DFT results

At the hybrid DFT (HSE06) level, neutral antisite arsenic on the copper sublattice in ordered K2CuAs0.5Sb0.5 [Amm2] (32-atom cell, μi = μi(pure element)) (remark: doubtful: it includes the strain energy of another functional's geometry) shows a formation energy of 0.44 eV.